First-principles data

| Compound | Case | Theory | Remark | Log10 of the net rate per site in s⁻¹, ignoring competing reactions (250 °C) | Log10 of the net rate per site in s⁻¹, ignoring competing reactions (400 °C) | Log10 of the net rate per site in s⁻¹, ignoring competing reactions (550 °C) |
|---|---|---|---|---|---|---|
| OH-terminated amorphous SiO2 (4.1 OH nm⁻²) | reaction O-H* + MoO2Br2 → O-MoO2Br* + HBr at a full inhibitor layer of bis(dimethylamino)dimethylsilane (bound by SiMe2(NMe2)2 + H* → SiC4H12N* + C2H7N; 2.1 per nm²), less one molecule per cell,, 1.45 nm² supercell, gas pressure 10 Pa | transition-state theory on rev-vdW-DF2//r²SCAN+rVV10 | not checked against measurements; a higher saddle may lie on the way; an unconfirmed saddle; one patch of a glass that a learned potential made; the reference layer relaxed to a lower form; the slab has a lower form; with estimated vibrations | -2.3 | -2.1 | -1.9 |